First-principles data

## Zn$_2$CaP$_2$ in P-3m1
HSE06 results
theoretical band-gap energy: 1.52 eV

## Li2TiHg3 in P4/mmm
r2SCAN results
theoretical band-gap energy: 0.00 eV

## VCsF$_6$ in R-3
HSE06 results
theoretical band-gap energy: 5.20 eV

## AlYCaO$_4$ in I4mm
DD-r2SCANH with spin-orbit coupling results
theoretical band-gap energy: 6.35 eV

## CdHg$_2$Cl$_2$F$_4$ in P-3m1
r2SCAN+D4 results
theoretical band-gap energy: 1.43 eV

## HgNi in Pm-3m
r2SCAN results
theoretical band-gap energy: 0.00 eV

## TiRb$_2$NF$_3$ in Imm2
DD-r2SCANH with spin-orbit coupling results
theoretical band-gap energy: 5.99 eV

## SrPF$_7$ in P2$_1$/c
HSE06 results
theoretical band-gap energy: 9.14 eV

## RbAuF2 in R-3m
HSE06 results
theoretical band-gap energy: 4.55 eV

## TlGeSbO$_6$ in P312
DD-r2SCANH with spin-orbit coupling results
theoretical band-gap energy: 2.96 eV

## CuLiSb in F-43m
PBEsol results
theoretical band-gap energy: 0.00 eV

## ZnMg$_2$TeO$_6$ in P1
PBE0 results
theoretical band-gap energy: 5.21 eV